DFT results

We ran r²SCAN shifted to the HSE06 gap on thallium lead vanadium oxide (TlPbVO₅) (C2/c, no. 15) and found that its photon energy at which the direct absorption coefficient reaches 1 μm⁻¹ is 3.52 eV, its theoretical blueshift of the absorption onset from the bandgap is 0.47 eV, its photon energy at which the direct absorption coefficient reaches 10 μm⁻¹ is 3.86 eV, its absorption coefficient at 589 nm from direct transitions is 0.00 per μm and its ideal PCE at 0.5 μm absorber thickness (direct transitions only) is 1.0 %.

When C₁₁H₁₉NO₈ (P2₁, no. 4) is calculated with r²SCAN+rVV10 shifted to the HSE06 gap, the photon energy at which the direct absorption coefficient reaches 1 μm⁻¹ is 4.74 eV, the theoretical blueshift of the absorption onset from the bandgap is 0.02 eV, the photon energy at which the direct absorption coefficient reaches 10 μm⁻¹ is 4.74 eV, the absorption coefficient at 589 nm from direct transitions is 0.00 per μm and the ideal PCE at 0.5 μm absorber thickness (direct transitions only) is 0.0 %.

We ran r²SCAN shifted to the HSE06 gap on PbRb₂P₂O₇ (C2/c, no. 15) and found that its photon energy at which the direct absorption coefficient reaches 1 μm⁻¹ is 5.90 eV, its theoretical blueshift of the absorption onset from the bandgap is 0.14 eV, its photon energy at which the direct absorption coefficient reaches 10 μm⁻¹ is 6.14 eV, its absorption coefficient at 589 nm from direct transitions is 0.00 per μm and its ideal PCE at 0.5 μm absorber thickness (direct transitions only) is 0.0 %.

We ran r²SCAN shifted to the HSE06 gap on LiBiMgF6 (P-31c) and found that its photon energy at which the direct absorption coefficient reaches 1 μm⁻¹ is 6.75 eV, its theoretical blueshift of the absorption onset from the bandgap is 0.11 eV, its photon energy at which the direct absorption coefficient reaches 10 μm⁻¹ is 6.86 eV, its absorption coefficient at 589 nm from direct transitions is 0.00 per μm and its ideal PCE at 0.5 μm absorber thickness (direct transitions only) is 0.0 %.

When sodium copper zinc chloride (NaCuZn₂Cl₆) (C2/c, no. 15) is calculated with r²SCAN+rVV10 shifted to the HSE06 gap, the photon energy at which the direct absorption coefficient reaches 1 μm⁻¹ is 4.18 eV, the theoretical blueshift of the absorption onset from the bandgap is 0.54 eV, the photon energy at which the direct absorption coefficient reaches 10 μm⁻¹ is 5.00 eV, the absorption coefficient at 589 nm from direct transitions is 0.00 per μm and the ideal PCE at 0.5 μm absorber thickness (direct transitions only) is 0.2 %.

We ran r²SCAN shifted to the HSE06 gap on AgV2F11 (I4/mcm) and found that its photon energy at which the direct absorption coefficient reaches 1 μm⁻¹ is 2.86 eV, its theoretical blueshift of the absorption onset from the bandgap is 0.05 eV, its photon energy at which the direct absorption coefficient reaches 10 μm⁻¹ is 2.95 eV, its absorption coefficient at 589 nm from direct transitions is 0.00 per μm and its ideal PCE at 0.5 μm absorber thickness (direct transitions only) is 5.6 %.

When Th(SO4)(TeO3) (P21/c) is calculated with r²SCAN shifted to the HSE06 gap, the photon energy at which the direct absorption coefficient reaches 1 μm⁻¹ is 5.90 eV, the theoretical blueshift of the absorption onset from the bandgap is 0.06 eV, the photon energy at which the direct absorption coefficient reaches 10 μm⁻¹ is 6.04 eV, the absorption coefficient at 589 nm from direct transitions is 0.00 per μm and the ideal PCE at 0.5 μm absorber thickness (direct transitions only) is 0.0 %.

We ran r²SCAN shifted to the HSE06 gap on Zr₂ON₂ (P1, no. 1) and found that its photon energy at which the direct absorption coefficient reaches 1 μm⁻¹ is 3.38 eV, its theoretical blueshift of the absorption onset from the bandgap is 0.60 eV, its photon energy at which the direct absorption coefficient reaches 10 μm⁻¹ is 3.84 eV, its absorption coefficient at 589 nm from direct transitions is 0.00 per μm and its ideal PCE at 0.5 μm absorber thickness (direct transitions only) is 2.5 %.

We ran r²SCAN+rVV10 shifted to the HSE06 gap on C14H11ClN2OS (P-1) and found that its photon energy at which the direct absorption coefficient reaches 1 μm⁻¹ is 3.61 eV, its theoretical blueshift of the absorption onset from the bandgap is 0.23 eV, its photon energy at which the direct absorption coefficient reaches 10 μm⁻¹ is 4.05 eV, its absorption coefficient at 589 nm from direct transitions is 0.00 per μm and its ideal PCE at 0.5 μm absorber thickness (direct transitions only) is 0.9 %.

We ran r²SCAN+rVV10 shifted to the HSE06 gap on BaGeF4 (P4/nmm) and found that its photon energy at which the direct absorption coefficient reaches 1 μm⁻¹ is 5.15 eV, its theoretical blueshift of the absorption onset from the bandgap is 0.00 eV, its photon energy at which the direct absorption coefficient reaches 10 μm⁻¹ is 5.18 eV, its absorption coefficient at 589 nm from direct transitions is 0.00 per μm and its ideal PCE at 0.5 μm absorber thickness (direct transitions only) is 0.0 %.

We ran r²SCAN shifted to the HSE06 gap on liberite (BeLi₂SiO₄) and found that its photon energy at which the direct absorption coefficient reaches 1 μm⁻¹ is 8.59 eV, its theoretical blueshift of the absorption onset from the bandgap is 0.55 eV, its photon energy at which the direct absorption coefficient reaches 10 μm⁻¹ is 8.96 eV, its absorption coefficient at 589 nm from direct transitions is 0.00 per μm and its ideal PCE at 0.5 μm absorber thickness (direct transitions only) is 0.0 %.

We ran r²SCAN+rVV10 shifted to the HSE06 gap on thallium lead bromide (Tl₃PbBr₅) (P2₁2₁2₁, no. 19) and found that its photon energy at which the direct absorption coefficient reaches 1 μm⁻¹ is 3.75 eV, its theoretical blueshift of the absorption onset from the bandgap is 0.06 eV, its photon energy at which the direct absorption coefficient reaches 10 μm⁻¹ is 3.97 eV, its absorption coefficient at 589 nm from direct transitions is 0.00 per μm and its ideal PCE at 0.5 μm absorber thickness (direct transitions only) is 0.4 %.

We ran r²SCAN+rVV10 shifted to the HSE06 gap on C₁₀H₁₇N₃O₄ (P2₁, no. 4) and found that its photon energy at which the direct absorption coefficient reaches 1 μm⁻¹ is 6.21 eV, its theoretical blueshift of the absorption onset from the bandgap is 0.02 eV, its photon energy at which the direct absorption coefficient reaches 10 μm⁻¹ is 6.30 eV, its absorption coefficient at 589 nm from direct transitions is 0.00 per μm and its ideal PCE at 0.5 μm absorber thickness (direct transitions only) is 0.0 %.

When ZrAs₂O₇ (P2₁/c, no. 14) is calculated with r²SCAN shifted to the HSE06 gap, the photon energy at which the direct absorption coefficient reaches 1 μm⁻¹ is 6.45 eV, the theoretical blueshift of the absorption onset from the bandgap is 0.33 eV, the photon energy at which the direct absorption coefficient reaches 10 μm⁻¹ is 6.88 eV, the absorption coefficient at 589 nm from direct transitions is 0.00 per μm and the ideal PCE at 0.5 μm absorber thickness (direct transitions only) is 0.0 %.

We ran r²SCAN+U shifted to the HSE06 gap on barium cerium uranium oxide (Ba₂CeUO₆) (C2/m, no. 12) and found that its photon energy at which the direct absorption coefficient reaches 1 μm⁻¹ is 3.57 eV, its theoretical blueshift of the absorption onset from the bandgap is 0.85 eV, its photon energy at which the direct absorption coefficient reaches 10 μm⁻¹ is 6.24 eV, its absorption coefficient at 589 nm from direct transitions is 0.00 per μm and its ideal PCE at 0.5 μm absorber thickness (direct transitions only) is 1.7 %.

We ran r²SCAN shifted to the HSE06 gap on barium silver magnesium fluoride (BaAg₂MgF₆) (P2₁/c, no. 14) and found that its photon energy at which the direct absorption coefficient reaches 1 μm⁻¹ is 4.94 eV, its theoretical blueshift of the absorption onset from the bandgap is 0.78 eV, its photon energy at which the direct absorption coefficient reaches 10 μm⁻¹ is 7.11 eV, its absorption coefficient at 589 nm from direct transitions is 0.00 per μm and its ideal PCE at 0.5 μm absorber thickness (direct transitions only) is 0.0 %.

When lawsonite (CaAl₂Si₂O₇(OH)₂·H₂O) (Pnma, no. 62) is calculated with r²SCAN shifted to the HSE06 gap, the photon energy at which the direct absorption coefficient reaches 1 μm⁻¹ is 7.54 eV, the theoretical blueshift of the absorption onset from the bandgap is 0.43 eV, the photon energy at which the direct absorption coefficient reaches 10 μm⁻¹ is 8.60 eV, the absorption coefficient at 589 nm from direct transitions is 0.00 per μm and the ideal PCE at 0.5 μm absorber thickness (direct transitions only) is 0.0 %.

We ran r²SCAN+rVV10 shifted to the HSE06 gap on potassium promethium bismuth selenide (K₃Pm₂BiSe₆) (C2/m, no. 12) (remark: 4f levels left out) and found that its photon energy at which the direct absorption coefficient reaches 1 μm⁻¹ is 3.42 eV, its theoretical blueshift of the absorption onset from the bandgap is 0.27 eV, its photon energy at which the direct absorption coefficient reaches 10 μm⁻¹ is 3.53 eV, its absorption coefficient at 589 nm from direct transitions is 0.00 per μm and its ideal PCE at 0.5 μm absorber thickness (direct transitions only) is 1.4 %.

We ran r²SCAN+U+rVV10 shifted to the HSE06 gap on C20H28CoNa2O26 (P-1) and found that its photon energy at which the direct absorption coefficient reaches 1 μm⁻¹ is 4.03 eV, its theoretical blueshift of the absorption onset from the bandgap is 1.18 eV, its photon energy at which the direct absorption coefficient reaches 10 μm⁻¹ is 4.16 eV, its absorption coefficient at 589 nm from direct transitions is 0.00 per μm and its ideal PCE at 0.5 μm absorber thickness (direct transitions only) is 0.4 %.

We ran r²SCAN shifted to the HSE06 gap on CaAgRhF6 (P42nm) and found that its photon energy at which the direct absorption coefficient reaches 1 μm⁻¹ is 3.89 eV, its theoretical blueshift of the absorption onset from the bandgap is 0.04 eV, its photon energy at which the direct absorption coefficient reaches 10 μm⁻¹ is 4.05 eV, its absorption coefficient at 589 nm from direct transitions is 0.00 per μm and its ideal PCE at 0.5 μm absorber thickness (direct transitions only) is 0.1 %.

We ran r²SCAN shifted to the HSE06 gap on AgAlGe2O6 (C2/c) and found that its photon energy at which the direct absorption coefficient reaches 1 μm⁻¹ is 4.47 eV, its theoretical blueshift of the absorption onset from the bandgap is 1.23 eV, its photon energy at which the direct absorption coefficient reaches 10 μm⁻¹ is 6.03 eV, its absorption coefficient at 589 nm from direct transitions is 0.00 per μm and its ideal PCE at 0.5 μm absorber thickness (direct transitions only) is 0.2 %.

When Ba₂V₃O₉H (P2₁/m, no. 11) is calculated with r²SCAN+U shifted to the HSE06 gap, the photon energy at which the direct absorption coefficient reaches 1 μm⁻¹ is 3.97 eV, the theoretical blueshift of the absorption onset from the bandgap is 0.83 eV, the photon energy at which the direct absorption coefficient reaches 10 μm⁻¹ is 4.37 eV, the absorption coefficient at 589 nm from direct transitions is 0.00 per μm and the ideal PCE at 0.5 μm absorber thickness (direct transitions only) is 0.3 %.

When Tl₂SbF₅ (Cmcm, no. 63) is calculated with r²SCAN+rVV10 shifted to the HSE06 gap, the photon energy at which the direct absorption coefficient reaches 1 μm⁻¹ is 4.60 eV, the theoretical blueshift of the absorption onset from the bandgap is 0.18 eV, the photon energy at which the direct absorption coefficient reaches 10 μm⁻¹ is 4.84 eV, the absorption coefficient at 589 nm from direct transitions is 0.00 per μm and the ideal PCE at 0.5 μm absorber thickness (direct transitions only) is 0.0 %.

When Ca₃Cr₂Se₆O₁₈ (R-3c, no. 167) is calculated with r²SCAN+U shifted to the HSE06 gap, the photon energy at which the direct absorption coefficient reaches 1 μm⁻¹ is 4.57 eV, the theoretical blueshift of the absorption onset from the bandgap is 0.07 eV, the photon energy at which the direct absorption coefficient reaches 10 μm⁻¹ is 5.78 eV, the absorption coefficient at 589 nm from direct transitions is 0.00 per μm and the ideal PCE at 0.5 μm absorber thickness (direct transitions only) is 0.0 %.